{"formula": "monoclinic CsH2N", "sg": "P2_1/m", "case": "(110) surface, t_film = 9.6 Å", "xc": "HSE12s", "remark": "doubtful: it includes the strain energy of another functional's geometry", "surface formation energy [J/m^2]": 0.0}
{"formula": "tetragonal CaNi4Ge6", "sg": "I-42m", "case": "(001) surface, t_film = 8.7 Å", "xc": "HSE", "near-Fermi-level density of states (DOS, window half-width ≈ 0.2 eV) [states/eV per atom]": 0.286}
{"formula": "LaRh2P2", "sg": "I4/mmm", "case": "(100) surface, 6.2 Å film", "xc": "r²SCAN", "surface formation energy [J/m^2]": 1.5}
{"formula": "tetragonal Li2AuSn2", "sg": "I4_1/amd", "xc": "HSE", "calculated VBM–CBM gap [eV]": 0.0}
{"formula": "monoclinic RbTi5Se8", "sg": "C2/m", "case": "neutral Ti monovacancy (VTi) (site 3 of 3), 28-site supercell, all Δμ = 0 relative to the elemental phases", "xc": "HSE", "remark": "doubtful: it includes the strain energy of another functional's geometry", "defect formation energy [eV]": 2.4}
{"formula": "tetragonal Ir8Cu", "sg": "I4/mmm", "case": "(110) surface, t_film = 11.4 Å", "xc": "OFR2", "work function Φ [eV]": 5.6}
{"formula": "tetragonal ordered Cd0.5Zn0.5S", "sg": "P-4m2", "case": "(100) surface, t_film = 17.7 Å", "xc": "LDA", "electron affinity (EA) [eV]": 4.3}
{"formula": "tetragonal ZrCoCu2", "sg": "I4/mmm", "xc": "EAM (force field)", "remark": "doubtful: it relaxed to a cell whose proportions differ from the given one's by over 8%; without LO-TO splitting", "highest Γ-point phonon frequency [cm^-1]": 285}
{"formula": "CaBiO2I", "sg": "I4mm", "case": "(100) surface, 9.9 Å film", "xc": "HISS+SOC", "ionization energy [eV]": 4.8}
{"formula": "orthorhombic Rb3AuSn4", "sg": "Pmmn", "case": "(100) surface, t_film = 14.1 Å", "xc": "HSE", "calculated Eg (direct) [eV]": 0.891}
{"formula": "orthorhombic DyNiSi2", "sg": "Cmcm", "case": "(001) surface, t_film = 3.9 Å", "xc": "GGA-PBEsol", "remark": "not the ground state", "work function Φ [eV]": 4.2}
{"formula": "hexagonal TaMo2CN2", "sg": "P-6m2", "case": "(11-20) surface, t_film = 4.3 Å", "xc": "GGA-PBEsol", "surface formation energy [J/m^2]": 3.3}
{"formula": "orthorhombic Y2Pt3CuGa4", "sg": "C222", "case": "Sc incorporated on the Y sublattice (ScY), substitution level 1/6", "xc": "GGA-PBEsol", "substitutional energy [eV]": 0.7}
{"formula": "orthorhombic Cr2AlB2", "sg": "Cmmm", "case": "(100) surface, t_film = 5.8 Å", "xc": "GGA-PBEsol", "near-Fermi-level density of states (DOS, window half-width ≈ 0.2 eV) [states/eV per atom]": 0.529, "spin polarization around the Fermi energy [%]": 50.70, "highest spin moment of any atom [μ_B]": 1.817}
{"formula": "tetragonal CeAgAs2", "sg": "P4/nmm", "case": "neutral Ce monovacancy (VCe), 32-atom supercell", "xc": "r²SCAN", "remark": "doubtful", "total spin magnetic moment of the cell [μ_B]": 1.252}
{"formula": "monoclinic Fe3Pd4Ni", "sg": "C2/m", "case": "Al incorporated on the Fe sublattice (AlFe) (next to 4 Fe and 8 Pd), substitution level 1/12", "xc": "r²SCAN+rVV10", "near-Fermi-level density of states (DOS, window half-width ≈ 0.4 eV) [states/eV per atom]": 0.643, "spin polarization around the Fermi energy [%]": -61.49, "total spin magnetic moment of the cell [μ_B]": 43.75, "highest spin moment of any atom [μ_B]": 3.493}
{"formula": "monoclinic Al4Co", "sg": "C2/m", "xc": "GGA-PBEsol", "lattice parameter along the a axis [Å]": 4.359, "lattice constant b [Å]": 11.13, "cell parameter along the c axis [Å]": 3.019, "density ρ [g/cm^3]": 3.785, "average nearest-neighbor distance [Å]": 2.464, "Co–neighbour distance averaged over the 8 closest atoms [Å]": 2.475}
{"formula": "monoclinic Hf2CuGe", "sg": "P2_1/m", "xc": "r²SCAN+D3(BJ)-ATM", "near-Fermi-level density of states (DOS, window half-width ≈ 0.2 eV) [states/eV per atom]": 0.698}
{"formula": "orthorhombic ordered Mg0.5Cd0.5Te", "sg": "Pmm2", "xc": "PBE0", "calculated largest energy gap near the Fermi level [eV]": 2.883, "calculated energy separation between the highest filled and lowest empty states [eV]": 2.883}
{"formula": "HfTi2Se", "case": "(110)-cut slab, approximately 10 Å thick, indexed in the ordered unit cell, with Mo on the outermost Ti sites", "xc": "rev-vdW-DF2", "work function Φ [eV]": 3.9}
{"formula": "Zr2Si", "sg": "I4/mcm", "xc": "HSE", "near-Fermi-level density of states (DOS, window half-width ≈ 0.4 eV) [states/eV per atom]": 0.397}
{"formula": "trigonal Pd2AuAgSn4", "sg": "P-3m1", "case": "neutral Au monovacancy (VAu), 32-atom supercell", "xc": "r²SCAN+SOC", "near-Fermi-level density of states (DOS, window half-width ≈ 0.4 eV) [states/eV per atom]": 0.408}
{"formula": "clinopyroxene NaScGe2O6", "case": "(001) surface, t_film = 5.3 Å", "xc": "BEEF-vdW", "remark": "doubtful: it includes the strain energy of another functional's geometry", "surface formation energy [J/m^2]": 1.1}
{"formula": "BaCdOS", "sg": "P63mc", "xc": "SevenNet-0 (machine-learned potential)", "lowest q = 0 optical phonon frequency ν_opt (minus sign if imaginary) [cm^-1]": 42.72}